Cs1 Mg1 P1 S4 (space group P2_1/m, #11) by r2SCAN+rVV10 → mh* (∥ b) 0.60 m₀, hole effective mass along the a axis 11 m₀
Nb2Ru3Zn (space group Cmmm) by DFT-r2SCAN → G 101 GPa, Young's modulus (Y) 266 GPa, ν 0.31, D_calc 10.2 g cm⁻³, bulk modulus (K) 237 GPa, universal elastic anisotropy index 0.06
Co3 La3 Sb1 (space group P2_1/m, #11) by DFT-r2SCAN → orbital-resolved DOS at EF for La 5d (eV⁻¹ per La atom) 0.61, orbital-resolved DOS at EF for La 4f (eV⁻¹ per La atom) 0.068, orbital-resolved DOS at EF for Co 3d (eV⁻¹ per Co atom) 0.57, orbital-resolved DOS at EF for Sb 5s (eV⁻¹ per Sb atom) 0.015, orbital-resolved DOS at EF for Sb 5p (eV⁻¹ per Sb atom) 0.18
Pt1 Rh2 Y4 (space group R-3m, #166) by DFT-r2SCAN → energy width ΔE of the hyperbolic window 0.00 eV, average interband contribution to Im(ε) in the 800–2500 nm range 31
La2 Ru2 Sn1 (space group C2/c, #15) by DFT-r2SCAN → smallest ruthenium–ruthenium separation d_min 2.44 Å, first-neighbor distance r(Ru–Sn) 2.79 Å, first-neighbor distance r(La–Ru) 3.07 Å
As2 O6 Yb1 (space group P-31m, #162) by DFT-r2SCAN → average Bader volume per Yb atom 14.5 Å^3, average Bader volume per As atom 6.2 Å^3, average Bader volume per O atom 13.0 Å^3
Mn1 Ni1 Sb4 (space group P2/m, #10) by DFT-r2SCAN → Mn 3d orbital occupancy per atom 5.6, mean energy of the filled manganese 3d states measured from the Fermi level -3.06 eV, Ni 3d orbital occupancy per atom 8.9, mean energy of the filled nickel 3d states measured from the Fermi level -2.51 eV, Sb 5s orbital occupancy per atom 1.8, mean energy of the filled antimony 5s states measured from the Fermi level -9.40 eV
Co1 Pd4 Pt5 (space group P4/mmm, #123) by DFT-r2SCAN → average Bader volume per Co atom 9.7 Å^3, average Bader volume per Pd atom 14.0 Å^3, average Bader volume per Pt atom 16.4 Å^3
BaSr2AsN (space group P4/mmm) by r2SCAN+rVV10 → C_abs/V of a small sphere in water (400–700 nm) 8.5 μm²/μm³, C_abs/V of a small sphere in water (700–1350 nm) 1.5 μm²/μm³
Cl2 Cu1 N4 S4 (space group Pnma, #62) by r2SCAN+rVV10 shifted to the HSE06 gap → refractive index at 589 nm for light polarized along a 2.11, refractive index n along [010] at λ = 589 nm 2.48, c-axis refractive index at 589 nm 2.21
Ce2Ir3Be (space group R-3m) by DFT-r2SCAN → reflectance at 450 nm 56 %, reflectance at 550 nm 58 %, reflectance at 633 nm 59 %, reflectance at 650 nm 60 %
Sr3LaTa3O12 (space group R3m) by r2SCAN shifted to the HSE06 gap → optical absorption edge at 1 μm⁻¹ (direct transitions only) 5.13 eV, calculated absorption threshold measured from the band-gap energy 0.35 eV, optical absorption edge at 10 μm⁻¹ (direct transitions only) 5.46 eV, 589 nm absorption coefficient due to k-conserving transitions 0.00 per μm, ideal solar cell efficiency for a 0.5 μm thick absorber with direct absorption only 0.0 %
C10H8Cl2N8Zn (space group Cc) by r2SCAN+rVV10 shifted to the HSE06 gap → optical absorption edge at 1 μm⁻¹ (direct transitions only) 4.58 eV, calculated absorption threshold measured from the band-gap energy 0.09 eV, optical absorption edge at 10 μm⁻¹ (direct transitions only) 4.62 eV, 589 nm absorption coefficient due to k-conserving transitions 0.00 per μm, ideal solar cell efficiency for a 0.5 μm thick absorber with direct absorption only 0.0 %
KZrF5·H2O (space group P2_1/c, #14) by DFT-r2SCAN → E_form -3.00 eV atom⁻¹
tricopper silicide (space group P6_3/mmc, #194) by DFT-r2SCAN → position of the reflectivity dip 660 nm, reflectivity at the bottom of the spectral dip 40 %
Br6 Mg1 Na1 Pm1 (space group P-31c, #163) by DFT-HSE06 (remark: 4f levels left out) → calculated minimum direct band gap 5.13 eV